Computed values

Calculations on Li4Ni3Fe(PO4)4 (Pm) (start: r²SCAN+U) with spin-polarised G₀W₀@r2SCAN+U (with r2SCAN+U's spin-orbit coupling added) yield an energy of the lowest empty d state above the CBM (G0W0 on r2SCAN+U, with SOC) of 0.00 eV.
Calculations on crednerite CuMnO2 (start: r²SCAN) with DFT (r2SCAN) yield a starting DFT (r2SCAN) gap for G0W0 of 0.87 eV.
Calculations on Bi24V2O41 (P222) with HSE06 yield a calculated energy band gap of 2.80 eV.
Calculations on the (100) surface of CuMg3O4 (Pm-3m) with r²SCAN yield a surface energy per unit area of 0.98 J/m2.